crystal & space group & theory & result & experimental value \\
\hline
LuTaC2 & R-3m & r2SCAN & density 12.68 g/cm³; energy above competing phases -97 meV/atom; cohesive energy 7.63 eV/atom; states at Fermi level 0.13 per eV per atom & - \\
ClI3Pt & P-1, triclinic & r2SCAN+rVV10 & energy of formation -0.30 eV per atom & - \\
EuNaO6W2 & Imm2, orthorhombic & r2SCAN & energy of formation -2.44 eV per atom & - \\
low cristobalite (O2Si) & - & r2SCAN & energy of formation -3.02 eV per atom & formation enthalpy -909 kJ/mol (α-cristobalite, 298 K) \\